When the reaction O-H* + MoO2Cl2 → O-MoOCl2(OH)* on hydroxylated m-ZrO2(-111), bridging OH coverage 4.5 nm⁻² (1.33 nm² periodic slab, gas held at 10 Pa) is calculated with transition-state theory on rev-vdW-DF2//r2SCAN+rVV10 (remark: this method missed its lab check on sticking probabilities; includes a rearrangement of the surface; the product can fall back, so it assumes a further step that takes 1 s; with estimated vibrations), the lg(r_net / s⁻¹) per site, competing pathways excluded, T = 150 °C is -1.2, the lg(r_net / s⁻¹) per site, competing pathways excluded, T = 250 °C is -1.0, the lg(r_net / s⁻¹) per site, competing pathways excluded, T = 350 °C is -1.0 and the lg(r_net / s⁻¹) per site, competing pathways excluded, T = 450 °C is -1.0.
We ran transition-state theory on rev-vdW-DF2//r2SCAN+rVV10 on the reaction HfI4 → HfI3* + I* at a full inhibitor layer of acetylacetone (enol) (bound by Hacac → C5H7O2* + ½ H2; 2.5 per nm²) on Ru(0001) (clean surface) (1.57 nm² periodic slab, gas held at 10 Pa) (remark: not checked against measurements; from a constrained structure, not a true saddle; other bonds change too; the inhibitors move aside, over an unknown barrier; the product can fall back, so it assumes a further step that takes 1 s; with estimated vibrations) and found that its lg(r_net / s⁻¹) per site, competing pathways excluded, T = 150 °C is 4.0, its lg(r_net / s⁻¹) per site, competing pathways excluded, T = 250 °C is 3.9 and its lg(r_net / s⁻¹) per site, competing pathways excluded, T = 350 °C is 1.6.
When the reaction C2H3O2* + H2 → AcOH + H* at a full inhibitor layer of acetic acid (bound by AcOH + OH* → C2H3O2* + H2O; 3.9 per nm²) on a-Ta2O5 with a surface OH coverage of 4.7 per nm² (1.27 nm² periodic slab, gas held at 10 Pa) is calculated with transition-state theory on ωB97M-V//r2SCAN+rVV10 (remark: r2SCAN+rVV10 missed its lab check on layers' densities and losses; one patch of a glass that a learned potential made; the loss may only thin the layer; the reference surface relaxed to a lower form; the slab has a lower form), the lg(r_net / s⁻¹) per site, competing pathways excluded, T = 150 °C is -15.7, the lg(r_net / s⁻¹) per site, competing pathways excluded, T = 250 °C is -11.4, the lg(r_net / s⁻¹) per site, competing pathways excluded, T = 350 °C is -8.5 and the lg(r_net / s⁻¹) per site, competing pathways excluded, T = 450 °C is -6.4.
When the reaction OH* + nPrCOOH → C4H7O2* + H2O (nPrCOOH = butanoic acid) on SiOCH, modeled as methylated amorphous SiO2 with 2.8 Si-CH3 and 1.4 OH per nm² (1.45 nm² periodic slab, gas held at 10 Pa) is calculated with transition-state theory on r2SCAN+rVV10 (remark: this method missed its lab check on sticking probabilities; one patch of a glass that a learned potential made; the slab may have a lower form), the lg(r_net / s⁻¹) per site, competing pathways excluded, T = 150 °C is 0.1, the lg(r_net / s⁻¹) per site, competing pathways excluded, T = 250 °C is -0.3, the lg(r_net / s⁻¹) per site, competing pathways excluded, T = 350 °C is -0.5 and the lg(r_net / s⁻¹) per site, competing pathways excluded, T = 450 °C is -0.6.
When the reaction [C5H7N2]* + Ru(tmm)(CO)3 → [C5H7N2]Ru(tmm)(CO)2* + CO (Ru(tmm)(CO)3 = tricarbonyl(trimethylenemethane)ruthenium) at a full inhibitor layer of 1,3-dimethylimidazol-2-ylidene (bound by IMe → C5H7N2* + ½ H2; 3.4 per nm²), less one molecule per cell, on Cu(111) (clean surface) (1.48 nm² periodic slab, gas held at 10 Pa) is calculated with transition-state theory on r2SCAN+rVV10 (remark: not checked against measurements; from a constrained structure, not a true saddle; the final products' energy is unknown; with estimated vibrations), the lg(r_net / s⁻¹) per site, competing pathways excluded, T = 150 °C is -32.1, the lg(r_net / s⁻¹) per site, competing pathways excluded, T = 250 °C is -26.1 and the lg(r_net / s⁻¹) per site, competing pathways excluded, T = 350 °C is -22.0.
When the reaction Mo(NtBu)2(NMe2)2 → Mo(NtBu)2(NMe2)* + NMe2* (Mo(NtBu)2(NMe2)2 = bis(tert-butylimido)bis(dimethylamido)molybdenum) at a full inhibitor layer of 3-hexyne (bound by hexyne → C6H9* + ½ H2; 3.3 per nm²) on Mo(110) (clean surface) (1.54 nm² periodic slab, gas held at 10 Pa) is calculated with transition-state theory on rev-vdW-DF2//r2SCAN+rVV10 (remark: not checked against measurements; from a constrained structure, not a true saddle; its electronic state is in doubt; the final products' energy is unknown; with estimated vibrations), the lg(r_net / s⁻¹) per site, competing pathways excluded, T = 150 °C is -46.3, the lg(r_net / s⁻¹) per site, competing pathways excluded, T = 250 °C is -38.9 and the lg(r_net / s⁻¹) per site, competing pathways excluded, T = 350 °C is -33.8.
When the reaction EtSH → SEt* + H* (by S-H scission, opening one of the surface's Si-N bonds; EtSH = ethanethiol) on amorphous Si3N4 with 4.3 NH2 and 4.3 NH per 100 Å² of surface (1.16 nm² periodic slab, gas held at 10 Pa) is calculated with transition-state theory on ωB97M-V//r2SCAN+rVV10 (remark: r2SCAN+rVV10 missed its lab check on sticking probabilities; its edge-sharing tetrahedra may be unusually reactive; one patch of a glass that a learned potential made; the product can fall back, so it assumes a further step that takes 1 s; the slab has a lower form; with estimated vibrations), the lg(r_net / s⁻¹) per site, competing pathways excluded, T = 150 °C is -9.2, the lg(r_net / s⁻¹) per site, competing pathways excluded, T = 250 °C is -10.0, the lg(r_net / s⁻¹) per site, competing pathways excluded, T = 350 °C is -10.6 and the lg(r_net / s⁻¹) per site, competing pathways excluded, T = 450 °C is -11.1.
We ran transition-state theory on r2SCAN+rVV10 on the reaction SiMe2(C2H4CF3)(NMe2) → SiMe2(C2H4CF3)* + NMe2* (SiMe2(C2H4CF3)(NMe2) = (dimethylamino)dimethyl(3,3,3-trifluoropropyl)silane) on a-Al2O3 with a surface OH coverage of 7.2 per nm² (1.11 nm² periodic slab, gas held at 10 Pa) (remark: this method missed its lab check on sticking probabilities; crowded by its periodic images; one patch of a glass that a learned potential made; other bonds change too; the product can fall back, so it assumes a further step that takes 1 s; the slab has a lower form; with estimated vibrations) and found that its lg(r_net / s⁻¹) per site, competing pathways excluded, T = 150 °C is -19.9, its lg(r_net / s⁻¹) per site, competing pathways excluded, T = 250 °C is -19.6, its lg(r_net / s⁻¹) per site, competing pathways excluded, T = 350 °C is -19.5 and its lg(r_net / s⁻¹) per site, competing pathways excluded, T = 450 °C is -19.4.